## Y3Au2Ga7 intermetallic (Cmmm)
r²SCAN results
plasma frequency ωp: 4.52 eV
root mean square (RMS) electron velocity on the Fermi surface: 6.22 ×10⁵ m/s
figure of merit ρ0λ: 16.2 ×10⁻¹⁶ Ω m²
smallest principal plasma frequency: 2.76 eV
maximum plasma energy ħω_p: 5.24 eV
ρλ along the most favorable axis: 12.3 ×10⁻¹⁶ Ω m²